Within r²SCAN+rVV10, BaCaMgSe3 (Cmcm) is found to have a field gradient Vzz (Ba) of -2.96 ×10²¹ V/m², a field gradient's asymmetry (Ba) of 0.31, a quadrupole coupling size (Ba) of 16.9 MHz, a highest NQR line (Ba) of 8.59 MHz, a field gradient Vzz (Ca) of -0.27 ×10²¹ V/m² and a field gradient's asymmetry (Ca) of 0.91.
Within DFT (r2SCAN), MgAg5Au4 (P-1) is found to have a field gradient Vzz (Mg) of 0.52 ×10²¹ V/m², a field gradient's asymmetry (Mg) of 0.79, a quadrupole coupling size (Mg) of 2.51 MHz and a highest NQR line (Mg) of 0.687 MHz.
Within r²SCAN+rVV10, MnNb3Se8 (P-6m2) is found to have a field gradient Vzz (Mn) of 1.60 ×10²¹ V/m², a field gradient's asymmetry (Mn) of 0.31, a quadrupole coupling size (Mn) of 12.8 MHz and a highest NQR line (Mn) of 3.77 MHz.
Within r²SCAN+rVV10, Tl2U3S8 (C2/m) is found to have a field gradient Vzz (Tl) of -5.19 ×10²¹ V/m² and a field gradient's asymmetry (Tl) of 0.66.
Ca2AgSn2 (C2/m) was studied in DFT (r2SCAN), where its field gradient Vzz (Ag) equals 6.06 ×10²¹ V/m² and its field gradient's asymmetry (Ag) equals 0.49.
Within r²SCAN+U+rVV10, Tl2Mn(SO4)2·6H2O (P21/c) is found to have a field gradient Vzz (Tl) of -3.72 ×10²¹ V/m², a field gradient's asymmetry (Tl) of 0.98, a field gradient Vzz (Mn) of -2.13 ×10²¹ V/m², a field gradient's asymmetry (Mn) of 0.80, a quadrupole coupling size (Mn) of 17.0 MHz and a highest NQR line (Mn) of 4.65 MHz.
Within DFT (r2SCAN), BaMg10Au2 (Fmmm) is found to have a field gradient Vzz (Ba) of 3.06 ×10²¹ V/m², a field gradient's asymmetry (Ba) of 0.24, a quadrupole coupling size (Ba) of 17.5 MHz and a highest NQR line (Ba) of 8.81 MHz.
Within DFT (r2SCAN), Ce3NiS6 (Cmc21) is found to have a field gradient Vzz (Ni) of -5.27 ×10²¹ V/m², a field gradient's asymmetry (Ni) of 0.38, a quadrupole coupling size (Ni) of 20.6 MHz and a highest NQR line (Ni) of 10.6 MHz.
Ti2Pd2In (P4/mbm) was studied in DFT (r2SCAN), where its field gradient Vzz (Ti) equals 3.17 ×10²¹ V/m², its field gradient's asymmetry (Ti) equals 0.49, its quadrupole coupling size (Ti) equals 18.9 MHz, its highest NQR line (Ti) equals 3.95 MHz, its field gradient Vzz (Pd) equals 5.88 ×10²¹ V/m² and its field gradient's asymmetry (Pd) equals 0.79.
Cs2Al2O(OH)6 (Aea2) was studied in DFT (r2SCAN), where its field gradient Vzz (Cs) equals 8.19 ×10²¹ V/m², its field gradient's asymmetry (Cs) equals 0.20, its quadrupole coupling size (Cs) equals 0.679 MHz, its highest NQR line (Cs) equals 0.145 MHz, its field gradient Vzz (Al) equals -1.22 ×10²¹ V/m² and its field gradient's asymmetry (Al) equals 0.43.
Within DFT (r2SCAN), Ti4Ru5Ga (P4/mmm) is found to have a field gradient Vzz (Ga) of -3.33 ×10²¹ V/m², a field gradient's asymmetry (Ga) of 0.00, a quadrupole coupling size (Ga) of 13.8 MHz and a highest NQR line (Ga) of 6.89 MHz.
Within DFT (r2SCAN), La6AgAl (I4/mmm) is found to have a field gradient Vzz (Ag) of -1.92 ×10²¹ V/m², a field gradient's asymmetry (Ag) of 0.00, a field gradient Vzz (Al) of -1.02 ×10²¹ V/m², a field gradient's asymmetry (Al) of 0.00, a quadrupole coupling size (Al) of 3.62 MHz and a highest NQR line (Al) of 1.09 MHz.
La2C2Bi (C2/c) was studied in DFT (r2SCAN), where its field gradient Vzz (La) equals -8.98 ×10²¹ V/m², its field gradient's asymmetry (La) equals 0.40, its quadrupole coupling size (La) equals 44.7 MHz, its highest NQR line (La) equals 9.42 MHz, its field gradient Vzz (C) equals -6.36 ×10²¹ V/m² and its field gradient's asymmetry (C) equals 0.20.
Within DFT (r2SCAN), SrCu2GaAl2 (Cmcm) is found to have a field gradient Vzz (Al) of 2.37 ×10²¹ V/m², a field gradient's asymmetry (Al) of 0.68, a quadrupole coupling size (Al) of 8.40 MHz and a highest NQR line (Al) of 2.34 MHz.
NaCl3 (Pm-3n) was studied in DFT (r2SCAN), where its field gradient Vzz (Na) equals 0.00 ×10²¹ V/m², its field gradient Vzz (Cl) equals 39.0 ×10²¹ V/m², its field gradient's asymmetry (Cl) equals 0.00, its quadrupole coupling size (Cl) equals 77.0 MHz and its highest NQR line (Cl) equals 38.5 MHz.
ZrTe2 (R-3m) was studied in r²SCAN+rVV10, where its field gradient Vzz (Zr) equals -4.32 ×10²¹ V/m², its field gradient's asymmetry (Zr) equals 0.00, its quadrupole coupling size (Zr) equals 18.4 MHz, its highest NQR line (Zr) equals 5.51 MHz, its field gradient Vzz (Te) equals -4.21 ×10²¹ V/m² and its field gradient's asymmetry (Te) equals 0.00.
Within r²SCAN+U, Ag2Ni(BO3)2 (C2/m) is found to have a field gradient Vzz (B) of 2.64 ×10²¹ V/m², a field gradient's asymmetry (B) of 0.08, a quadrupole coupling size (B) of 2.59 MHz and a highest NQR line (B) of 1.30 MHz.
Within DFT (r2SCAN), Cu3As (Pmmn) is found to have a field gradient Vzz (As) of 2.33 ×10²¹ V/m², a field gradient's asymmetry (As) of 0.75, a quadrupole coupling size (As) of 17.5 MHz and a highest NQR line (As) of 9.55 MHz.
Within DFT (r2SCAN), CaLaCuSi3 (Fmmm) is found to have a field gradient Vzz (Ca) of -0.03 ×10²¹ V/m², a field gradient Vzz (La) of 2.29 ×10²¹ V/m², a field gradient's asymmetry (La) of 0.31, a quadrupole coupling size (La) of 11.4 MHz, a highest NQR line (La) of 2.42 MHz and a field gradient Vzz (Cu) of 4.33 ×10²¹ V/m².
Within DFT (r2SCAN), Y3TaO7 (Cmcm) is found to have a field gradient Vzz (Ta) of 32.5 ×10²¹ V/m², a field gradient's asymmetry (Ta) of 0.34, a quadrupole coupling size (Ta) of 2490 MHz and a highest NQR line (Ta) of 527 MHz.
Within r²SCAN+U, Li2Cu2(SO4)3 (C2/c) is found to have a field gradient Vzz (Li) of 0.067 ×10²¹ V/m², a field gradient's asymmetry (Li) of 0.91, a quadrupole coupling size (Li) of 0.065 MHz, a highest NQR line (Li) of 0.037 MHz, a field gradient Vzz (Cu) of -23.0 ×10²¹ V/m² and a field gradient's asymmetry (Cu) of 0.18.
TlPH2Se2 (C2/m) was studied in r²SCAN+rVV10, where its field gradient Vzz (Tl) equals 9.32 ×10²¹ V/m², its field gradient's asymmetry (Tl) equals 0.51, its field gradient Vzz (P) equals 2.00 ×10²¹ V/m², its field gradient's asymmetry (P) equals 0.44, its field gradient Vzz (H) equals 1.61 ×10²¹ V/m² and its field gradient's asymmetry (H) equals 0.04.
Within r²SCAN+rVV10, Tl2CdSnTe4 (I-42m) is found to have a field gradient Vzz (Te) of 40.1 ×10²¹ V/m² and a field gradient's asymmetry (Te) of 0.47.
Within r²SCAN+rVV10, Se (C2221) is found to have a field gradient Vzz (Se) of -54.8 ×10²¹ V/m² and a field gradient's asymmetry (Se) of 0.43.
Ag6SeS2 (C2/m) was studied in DFT (r2SCAN), where its field gradient Vzz (Se) equals -22.2 ×10²¹ V/m², its field gradient's asymmetry (Se) equals 0.51, its field gradient Vzz (S) equals 4.98 ×10²¹ V/m², its field gradient's asymmetry (S) equals 0.91, its quadrupole coupling size (S) equals 8.35 MHz and its highest NQR line (S) equals 4.71 MHz.
NaCuF3 (P21/c) was studied in r²SCAN+U, where its field gradient Vzz (Na) equals -0.59 ×10²¹ V/m², its field gradient's asymmetry (Na) equals 0.82, its quadrupole coupling size (Na) equals 1.48 MHz and its highest NQR line (Na) equals 0.816 MHz.
NaFe2Cl8 (C2/m) was studied in r²SCAN+U+rVV10, where its field gradient Vzz (Na) equals -0.22 ×10²¹ V/m², its field gradient's asymmetry (Na) equals 0.13, its quadrupole coupling size (Na) equals 0.563 MHz, its highest NQR line (Na) equals 0.282 MHz, its field gradient Vzz (Fe) equals 4.44 ×10²¹ V/m² and its field gradient's asymmetry (Fe) equals 0.26.
Cu4AgAu (F-43m) was studied in DFT (r2SCAN), where its field gradient Vzz (Cu) equals -3.33 ×10²¹ V/m², its field gradient's asymmetry (Cu) equals 0.00, its quadrupole coupling size (Cu) equals 17.7 MHz, its highest NQR line (Cu) equals 8.84 MHz, its field gradient Vzz (Ag) equals 0.00 ×10²¹ V/m² and its field gradient Vzz (Au) equals 0.00 ×10²¹ V/m².
Mg2AuInSe4 (I-42m) was studied in r²SCAN+rVV10, where its field gradient Vzz (Mg) equals 0.29 ×10²¹ V/m², its field gradient's asymmetry (Mg) equals 0.00, its quadrupole coupling size (Mg) equals 1.40 MHz, its highest NQR line (Mg) equals 0.420 MHz, its field gradient Vzz (In) equals -1.64 ×10²¹ V/m² and its field gradient's asymmetry (In) equals 0.00.
Within DFT (r2SCAN), Hf3Fe2Si3 (Cmcm) is found to have a field gradient Vzz (Fe) of 1.37 ×10²¹ V/m² and a field gradient's asymmetry (Fe) of 0.66.
BaPuO2N (P4/mmm) was studied in DFT (r2SCAN), where its field gradient Vzz (Ba) equals 3.99 ×10²¹ V/m², its field gradient's asymmetry (Ba) equals 0.22, its quadrupole coupling size (Ba) equals 22.8 MHz, its highest NQR line (Ba) equals 11.5 MHz, its field gradient Vzz (O) equals -2.26 ×10²¹ V/m² and its field gradient's asymmetry (O) equals 0.94.
Sc2Au4ZnAl (R-3m) was studied in DFT (r2SCAN), where its field gradient Vzz (Sc) equals 0.05 ×10²¹ V/m², its field gradient's asymmetry (Sc) equals 0.00, its quadrupole coupling size (Sc) equals 0.278 MHz, its highest NQR line (Sc) equals 0.060 MHz, its field gradient Vzz (Zn) equals -0.01 ×10²¹ V/m² and its field gradient Vzz (Al) equals -0.19 ×10²¹ V/m².